Computed values

Within DFT (LDA), Ga3PSb2 (space group Imm2, No. 44) (lattice fixed to that of In3PSb2) is found to have a theoretical electronic band gap of 0.00 eV. Within hybrid DFT (HSE06), CoNiO3 (space group R-3, No. 148) is found to have a theoretical electronic band gap of 0.00 eV.